Crystal  Case  Functional  Remark  Result
substrate-free Hf₀.₅Zr₀.₅O₂ film with a thickness of 4 cation layers, cut parallel to the (100) plane of the polar Pca21 crystal  polar axis c, Hf and Zr in alternate planes, bare  r²SCAN on r²SCAN+rVV10 geometries  not checked against measurements  energy of the crystal that it was cut from relative to the bulk monoclinic (P21/c) phase 54.6 meV per cation
hydroxylated (1̄11) face of monoclinic-phase ZrO₂ bearing 4.5 bridging OH groups per square nanometer  O atom (in C6H17N2OZr; bonded to H and Zr, and to Zr of the surface) of the adsorbed product of the step O-Zr(NEtMe)3* + H2O → O-Zr(NEtMe)2(OH)* + HNEtMe (earlier: Zr(NEtMe)4 binds at O-H and loses NEtMe as HNEtMe), coverage 0.75 per nm²  PBEsol ΔSCF on r²SCAN+rVV10 geometries  its lab check passed, but had no case like this; the product may have lower forms  core-level O 1s binding energy (from the vacuum level of the adsorbate-free surface, calibrated to one measured line) 536.54 eV; core-level O 1s binding-energy shift (relative to the substrate's own line) 1.71 eV
NH3 adsorbed on hydroxylated α-Al2O3(0001), with 5.1 terminal OH and 5.1 bridging OH per nm²  coverage 0.73 per nm², intact  r²SCAN+rVV10  not checked against measurements; at best metastable, as a reacted form is lower in r2SCAN+rVV10; a bond of the surface opens  adsorption energy (negative if bound) -1.18 eV
gaseous OsOF⁻  singlet, anion of: fluorooxoosmium  ωB97X-D3(BJ)  -  harmonic wavenumber (mode 1 of 4 in ascending order) 125 cm-1; harmonic wavenumber (mode 2 of 4 in ascending order) 128 cm-1; harmonic wavenumber (mode 3 of 4 in ascending order) 610 cm-1; harmonic wavenumber (mode 4 of 4 in ascending order) 1073 cm-1